[ωB97M-V/SMD//B3LYP-D4] TS3 (Si–N bond cleavage, Si nitride model cluster Si(NH₂)₂(OH)-N(SiH₃)₂, aqueous H₂PO₄⁻ etchant), 3 further explicit waters, etchant at 1 mol/L, associative path; at this point: H transfer: Si(central)–N(leaving) Wiberg index = 0.47, IAO charge on the central Si atom = 1.76 e, charge of the departing N atom in the intrinsic atomic orbital basis = -1.22 e
[DD-r²SCAN + one-dimensional multiphonon theory with HSE06 coupling] wurtzite GaN, Sc–F defect pair (Sc_Ga–Fᵢ), net magnetization 1 μB (q = 0), 0 μB (q = -1) (remark: one charge is never the lowest (negative U); from an extrapolated curve; other routes probably dominate; such values missed their lab check badly, and real capture can be far faster): hole capture cross section by direct multiphonon emission at room temperature for the defect in charge state -1 = 1.1e-15 cm²
[DD-r²SCAN] diamond cubic Si (Fd3̄m), Zn–Cu defect pair (Zn_Si–Cuᵢ), net magnetization 1 μB (q = 0), 0 μB (q = -1): (0/-) CTL above the VBM = 0.36 eV, (0/-) CTL below the CBM = 0.79 eV
[LAK on r²SCAN geometries] In-Ga-O in the amorphous phase (In:Ga at. ratio 1:5), Ga atom (bonded to 5 O; 3.33 Å from the defect) at an O vacancy holding one H (charge -1; as H on metal; the missing O was bonded to 1 In and 2 Ga; nearest metals Ga at 1.4 Å, Ga at 1.6 Å, In at 2.4 Å, Ga at 2.9 Å and Ga at 3.4 Å) (remark: such values missed their lab check; a learned potential made the glass; metals trap two of the electrons, and in HSE06 such forms are almost never as stable as charge +1): C_Q(⁷¹Ga) = -16.7 MHz
[DFT-r2SCAN] Ga-Zn-O in the amorphous phase (Ga:Zn at. ratio 2:1), O atom (bonded to 2 Ga and 1 Zn; 3.67 Å from the defect) at an O vacancy with two H 3.4 and 5.8 Å away (charge +2; as one H on metal and a hydroxyl; the missing O was bonded to 2 Ga and 1 Zn; the metals nearest to the vacant site are Ga at 1.7 Å, Ga at 2.0 Å, Zn at 2.2 Å, Ga at 3.3 Å and Zn at 3.4 Å) (remark: such values missed their lab check; a learned potential made the glass; includes a lasting rearrangement of the glass): ¹⁷O NMR quadrupolar coupling parameter C_Q = 5.50 MHz, quadrupolar asymmetry parameter η_Q = 0.32
[transition-state theory with Eckart tunneling on PBE0-D3(BJ)//ωB97X-D3(BJ)] the gas-phase abstraction Ir(EtCp)(CO)2 + NH2 → Ir(cyclo[C(CHCH3)CHCHCHCH])(CO)2 + NH3 (remark: not checked against measurements): log10 of the bimolecular rate constant in cm³/(molecule·s) at 100 °C (high-pressure limit) = -14.0, log10 of the bimolecular rate constant in cm³/(molecule·s) at 200 °C (high-pressure limit) = -13.8, log10 of the bimolecular rate constant in cm³/(molecule·s) at 300 °C (high-pressure limit) = -13.7, log10 of the bimolecular rate constant in cm³/(molecule·s) at 400 °C (high-pressure limit) = -13.6
[DFT-HSE06] Al on Si's site near the interface of SiO2 on the polar faces of Al0.25Ga0.75N, 1.9 Å into the amorphous SiO2 from interface 2, the N face, (000-1), of Al0.25Ga0.75N against SiO2, at a site bonded to 1 N + 3 O (remark: one site in one model; includes a wider rearrangement of the stack; involves a charge at which the stack's own anions bond to each other; this method missed its lab check; includes rebonding): ΔQ between the relaxed geometries of charge states +1 and 0 = 10.7 amu^½ Å
[HSE06+D3(BJ)] an O dangling bond (backed by one Al and one H) with added H near the interface of amorphous Al2O3 on monolayer WSe2, 1.9 Å into the amorphous Al2O3 from interface 2 (remark: one site in one model; includes a wider rearrangement of the stack; a lower structure may be missing; not checked against measurements): ΔE_rxn for passivation against H₂ molecules at a mid-gap E_F of monolayer WSe₂ (negative exothermic) = -0.78 eV
[PBEsol at r²SCAN's lattice] zinc-blende BN, Si–vacancy defect pair (Si_B–V_B), charge +1, Cs symmetry, atom: the defect's Si, with 4 N as neighbours (remark: the ground state's spin is unsure): highest local vibrational mode (LVM) frequency with only this atom allowed to move = 696 1/cm
[transition-state theory with Eckart tunneling on ωB97M-V//ωB97X-D3(BJ)] gas-phase reaction MoH2Cp2 + SiH(NH2)3 → MoH3Cp + Si(NH2)3(cyclo[CHCHCHCHCH]), second reactant: a molecular model of a hydride on nitride; surface modeled: silicon nitride (remark: not checked against measurements; another of the model's groups binds in the highest saddle, which may lie too low; needs a change of spin, so may be far slower): log10(k_∞/cm³ molecule⁻¹ s⁻¹) at 100 °C on the singlet surface = -47.7, log10(k_∞/cm³ molecule⁻¹ s⁻¹) at 200 °C on the singlet surface = -39.6, log10(k_∞/cm³ molecule⁻¹ s⁻¹) at 300 °C on the singlet surface = -35.5, log10(k_∞/cm³ molecule⁻¹ s⁻¹) at 400 °C on the singlet surface = -32.5
[r²SCAN on HSE06 geometries] 2H-AlN, Be–H defect pair (Be_Al–Hᵢ), charge -1, spin 1/2, about Cs symmetry, nucleus: Be with 4 N at 1.81 to 1.86 Å, part of the defect, 2.37 Å from the atom with the most spin (remark: this charge is never the stable one): isotropic part of the beryllium-9 hyperfine coupling tensor = -0.96 MHz, dipolar hyperfine coupling constant T of ⁹Be (A∥ = a_iso + 2T) = -0.45 MHz, ⁹Be nuclear quadrupolar coupling constant C_Q = -0.12 MHz, integrated spin magnetization in the atom's Voronoi volume = 0.001 electrons
[PBEsol ΔSCF on r²SCAN geometries] amorphous HfO₂ sandwiched between Ti₃AlC(001) electrodes, O atom (bonded to 1 Ti at 1.95 Å and 3 Hf at 2.03 to 2.70 Å; 2.8 Å from the defect's centre; 1.9 Å into the amorphous HfO2 from the electrode's outer plane) at interstitial N (0.3 Å outside the electrode's outer plane) in a stack (remark: atoms' shifts narrowly missed their lab check; one small model of the interface; the stack's own moments are left out): change in the same atom's O 1s binding energy on introducing the defect = -0.23 eV, initial-state contribution to the O 1s core-level shift relative to the same atom without the defect = -0.27 eV, screening part of the defect-induced O 1s core-level shift (same atom, with vs. without the defect) = 0.04 eV